DFT results

Formula & Space group & Theory & Result & experimental value \\
\hline
calcium indate (CaIn₂O₄) & Pnma, No. 62 & r2SCANh & total (electronic + ionic) dielectric constant 18.4 & - \\
Sr₂Pd₂Cd & Immm, No. 71 & PBEsol & electrical resistivity of a square nanowire 8 nm wide at 300 K 17.4 micro-ohm cm & - \\
scheelite-type yttrium orthovanadate & - & Boltzmann equation in r2SCAN & off-diagonal fraction κ_OD/κ_L at 300 K (BTE, r2SCAN) 5.35 %; r2SCAN Boltzmann-transport lattice thermal conductivity anisotropy (highest/lowest direction) at 300 K 1.24; smallest principal value of the lattice thermal conductivity tensor at 300 K from the Boltzmann transport equation with r²SCAN 6.43 W/m·K; mean relative phonon linewidth at 300 K (BTE, r2SCAN) 1.56 %; average lattice thermal conductivity at 300 K from the Boltzmann transport equation with r2SCAN 7.48 W/m·K; mean phonon thermal conductivity κ_ph at 300 K and 20 nm grain size calculated with the r2SCAN functional 3.75 W/m·K & YVO4 (I41/amd): thermal conductivity 7 W/(m K) (single crystal, along a, undoped, approximate literature average) \\
Heusler Pd₂MnAl & - & r2SCAN, harmonic & min. optical phonon freq. at Γ (DFT-r2SCAN, neg. if imag.) 127 cm-1; r2SCAN maximum zone-center phonon frequency without the nonanalytic correction 253 cm-1; lowest cell-doubling phonon frequency (r2SCAN, negative if imaginary) 76 cm-1; max. imag. phonon freq. (r2SCAN, listed as negative, 0 if none) -9 cm-1; maximum phonon frequency (r2SCAN) 284 cm-1 & - \\